We ran PBEsol on Zn on the Mn site in Heusler GaMnCo2 (1-in-8 replacement) and found that its average DOS within approximately ±0.4 eV of the Fermi level is 0.781 states/eV per atom, its spin polarization ratio near the Fermi energy is 46.03 % and its highest spin moment of any atom is 2.616 μ_B. We ran TASK on In substituting for Sn (next to 3 Si and 1 Sn) in Sn3GeSi12 in Cm (1 in 9) (remark: doubtful: the average over energy may be far from the value at the Fermi level itself, and can even change the other way) and found that its average DOS within approximately ±0.4 eV of the Fermi level is 0.048 states/eV per atom.